First-principles data

- GaAlP2 (P-4m2), P on Ga's site, in the growth that favours it most: r2SCAN with HSE06 band edges midgap formation energy 1.69 eV